| Compound | Case | Functional | Remark | Result |
|---|---|---|---|---|
| isolated neutral Na–Mn atom pair | lowest-energy electronic solution found, interaction potential in units of the bare nucleus–nucleus Coulomb energy | scalar-relativistic r2SCAN | not checked against measurements | screening function φ(0.45 Å) 0.0883; screening function φ(0.5 Å) 0.0710; screening function φ(0.6 Å) 0.0482; screening function φ(0.7 Å) 0.0349; screening function φ(0.8 Å) 0.0261; screening function φ(0.9 Å) 0.0193 |
| bcc Mo(110) roughened by a half-monolayer strip of its own atoms between two straight steps | steps about 12.9 Å apart, 70 Å² surface cell | r2SCAN + Boltzmann transport | this method missed its lab check | diffuse scattering fraction 1 - p (0 for specular scattering) 0.515; surface-scattering contribution to the resistivity–thickness product per surface, thick-film limit, averaged over current directions 5.42 μΩ cm nm; excess resistivity–thickness product per surface in the thick-film limit, with current along the [11̄1̄] step edges 3.41 μΩ cm nm; Δρ·d per surface (thick-film limit, current along [11̄2], across the steps) 7.50 μΩ cm nm |
| layered hexagonal AlN with Ge donors on 18.8% of the cation sublattice and compensating metal-site vacancies on 6.25% of it, flat layers imposed | no applied stress, one SQS realization with cell contents Al₃₆Ge₉N₄₈ | DFT-LDA | not checked against measurements | cell length a 3.269 Å; unit-cell dimension along the c axis 4.192 Å |
| gas-phase dissociative ionization e⁻ + AlMe2(OAc) → AlMe2 + OAc⁺ (rearranged) + 2 e⁻ | - | r2SCAN-D4//ωB97X-D3(BJ) | not checked against measurements | thermodynamic threshold energy at 0 K 13.63 eV |
| amorphous indium gallium zinc oxide with an atomic ratio of In:Ga:Zn = 1:1:2 | In atom (neighbours O at 2.03, 2.11, 2.18, 2.22 and 2.31 Å; nearest metal In at 3.00 Å; 2.0 Å from the defect) at an O vacancy (charge +2; the missing O was bonded to 2 In and 2 Zn; nearest metals In at 2.0 Å, Zn at 2.4 Å, In at 2.5 Å, Zn at 3.2 Å and Zn at 3.3 Å) | r2SCAN meta-GGA | not checked against measurements; a learned potential made the glass; includes a lasting rearrangement of the glass; without the cell's charged background, about 0.2 eV higher per unit of positive charge; with the core hole its sign may differ | initial-state In 1s core-level shift (CLS) from the mean In binding energy in the defect-free film 0.49 eV; In 1s BE shift (initial state only, same atom, defective minus pristine) 0.57 eV |
| clean TiN(100) | reaction HBpin → B(pin)* + H* (HBpin = pinacolborane), A = 1.16 nm² per cell | optB88-vdW//r2SCAN+rVV10 | r2SCAN+rVV10 missed its lab check on barriers | transition-state energy relative to the adsorbed state 1.32 eV; saddle-point energy relative to the isolated reactants -0.27 eV |
| α-cristobalite SiO2(101) with 4.9 single silanols per nm² | reaction O-H* + SiMe(OMe)3 → O-SiMe(OMe)2* + MeOH (first ligand exchange), 1.63 nm² cell | RPBE//r2SCAN+rVV10 | r2SCAN+rVV10 missed its lab check on barriers; a higher saddle may lie on the way | forward reaction barrier from the adsorbed state 1.59 eV; energy of the transition state above the separated reactants 1.61 eV; reverse barrier from the adsorbed products 1.76 eV |
| atomic Br adsorbed on Si-terminated C54-TiSi2(111) | - | detailed balance with unit sticking on RPBE//rev-vdW-DF2 | the same calculation in rev-vdW-DF2 missed its lab check on binding energies | log10 of the thermal desorption rate constant k_des in s⁻¹ at 200 °C -11.4; log10 of the thermal desorption rate constant k_des in s⁻¹ at 300 °C -7.0; log10 of the thermal desorption rate constant k_des in s⁻¹ at 400 °C -3.9 |
| Mg-doped wurtzite ZnS with Mg on 8.33% of cation sites | zero stress, one Zn₄₄Mg₄S₄₈ special quasirandom structure (SQS), single-domain | r2SCAN+rVV10 | not checked against measurements | elastic stiffness coefficient c11 (Voigt notation) 125 GPa; elastic stiffness coefficient c12 (Voigt notation) 61 GPa; elastic stiffness coefficient c13 (Voigt notation) 48 GPa; elastic stiffness coefficient c33 (Voigt notation) 148 GPa; elastic stiffness coefficient c44 (Voigt notation) 28 GPa |
| InN | silicon interstitial defect | DD-RSH-CAM | - | closest silicon–nitrogen distance, charge state +4 1.76 Å |
| Mn monomer at a close-packed step on Cu(100) | - | transition-state theory on RPBE with r2SCAN+rVV10's prefactor | the same calculation in r2SCAN+rVV10 missed its lab check on barriers | on-terrace surface-diffusion hopping rate per path at 25 °C 240000 s⁻¹; on-terrace surface-diffusion hopping rate per path at 100 °C 6.6e+06 s⁻¹; on-terrace surface-diffusion hopping rate per path at 250 °C 2.9e+08 s⁻¹; on-terrace surface-diffusion hopping rate per path at 400 °C 2.3e+09 s⁻¹ |
| polar Pca2₁ phase of ZrO₂ with 18.8 cat.% Sn | no applied stress, one quasirandom Zr₂₆Sn₆O₆₄ supercell, single-domain homogeneous reversal by way of the T phase (P4_2/nmc) | HSE06 on r2SCAN+rVV10 geometries | - | theoretical Eg (at the transition state) 5.3 eV |
| hydrogenated amorphous SiCN with 39 atomic percent hydrogen (simulated as Si₃₆N₂₂C₂₈H₅₄) | reaction Si-CH3 + H2S → Si-SH + CH4 of one molecule with one Si-CH3 bond, one site picked for a low-lying TS, d(Si–C) = 1.87 Å, attacked Si bound to 1 N + 3 C, leaving C to 3 H + 1 Si, ∠Si–C–X = 111°, 111°, 112° | r2SCAN+rVV10 | the glass is a bond-switching model | ZPE correction to the energy of the reactant complex (relative to the isolated molecule and pristine glass) 0.06 eV; zero-point contribution to the reaction energy (referenced to the isolated molecule and the empty glass, by-product in the gas phase) 0.08 eV |
| Y-doped wurtzite AlN with Y on 33.3% of cation sites | (0001) film, εxx = εyy = -3%, single SQS cell (Al₃₂Y₁₆N₄₈) | r2SCAN+rVV10 | not checked against measurements | longitudinal acoustic velocity along c (open circuit) 8.41 km/s |
| W(110) with 0.9 Cl per nm² on its terrace | etch step *WO2 + *Cl → WO2Cl(g) (the W is an adatom, and takes Cl from the terrace), 1.13 nm² cell | r2SCAN+rVV10 | not checked against measurements | ΔE_rxn before desorption of the products 0.69 eV; E(adsorbed product, lowest form found) − E(reactant state) 0.60 eV |
| SiF3N(CH3)2 adsorbed on Mo/Si-terminated tetragonal MoSi2(110) | - | detailed balance with unit sticking on rev-vdW-DF2 | this method missed its lab check on binding energies | log10 of the thermal desorption rate constant k_des in s⁻¹ at 200 °C 11.2; log10 of the thermal desorption rate constant k_des in s⁻¹ at 300 °C 12.3; log10 of the thermal desorption rate constant k_des in s⁻¹ at 400 °C 13.1 |
| amorphous Al₂O₃ film on amorphous In₃GaZn₂O₈ | O vacancy with added 2 H (charge +2; 2.0 Å into the amorphous In3GaZn2O8 from the interface; nearest its centre are H at 1.2 Å, O at 1.2 Å and H at 1.3 Å) in a stack | PBEsol on HSE06 geometries | atoms' shifts narrowly missed their lab check; one small model of the interface; includes a wider rearrangement of the stack; the passivant doesn't stay bonded at the defect | change in initial-state Zn 2p binding energy caused by the defect at one atom 4.7 Å from its centre 0.78 eV |
| Sc-substituted wurtzite GaN (50% of all cation sites) with neighboring c-plane cation layers filled one by one | no external stress, supercell composition Ga₂₄Sc₂₄N₄₈ | HSE06 hybrid DFT | not checked against measurements | ε11^S (static, ⊥ c) 10.98; ε33^S (static) 12.01 |
| gaseous Co(CO)(PF3) | name: carbonyl(trifluorophosphine)cobalt | ωB97M-V//ωB97X-D3(BJ) | not checked against measurements; a ground state's spin is unsure; spin-contaminated | electron affinity (adiabatic) 0.88 eV |
| reaction CuCl* + Al* → AlCl* + Cu* on Al-terminated θ-CuAl2(001) precovered with 15.7 Al per nm² | in-plane cell area 1.46 nm² | optB88-vdW//rev-vdW-DF2 | the same calculation in rev-vdW-DF2 missed its lab check on clean surfaces' barriers; the surface itself rearranges; an adsorbed state may be short-lived; it may split as it lands; the barrier may be too low, as DFT didn't follow the whole path; only an estimate, as no saddle converged | Ea relative to separately adsorbed reactants 0.41 eV |
| gaseous IrF4⁺ | triplet, cation of: iridium tetrafluoride | ωB97M-V//ωB97X-D3(BJ) | a ground state's spin is unsure | change in electronic energy from triplet to quintet 0.11 eV; S–T gap E_singlet − E_triplet (without ZPVE) 0.14 eV |
| Co solute at the (112̄2)[11̄00] STGB in hcp Ru | Ru-site substitution, solute areal density 1.06 nm⁻² | DFT-LDA | the functionals differ on the solute's moment | local magnetic moment on the Co solute 0.00 Bohr magnetons |
| 4-atom Rh nucleus on a substrate-free MoS₂ monolayer with one S vacancy for every 16 top S sites | lowest-energy 2D structure, lying flat | r2SCAN+rVV10 | - | r_min(Rh-Rh) within the cluster 2.47 Å; distance to the nearest surface S atom 2.19 Å; cluster charge by Bader (QTAIM) partitioning 0.29 e; cluster-projected net spin moment, Hirshfeld scheme 1.4 Bohr magnetons; binding energy of the cluster to the surface, relative to the free cluster in the same frozen geometry (positive if bound) 8.87 eV |
| gas-phase reaction Fe(thd)2 → Fe(thd) + thd | thd: 2,2,6,6-tetramethyl-3,5-heptanedionato | a collision-limit estimate on PBE0-D3(BJ) | not checked against measurements; a ground state's spin is unsure | upper limit of log10 k∞ (k∞ in s⁻¹) at 200 °C -30.5; upper limit of log10 k∞ (k∞ in s⁻¹) at 300 °C -21.3; upper limit of log10 k∞ (k∞ in s⁻¹) at 400 °C -14.8 |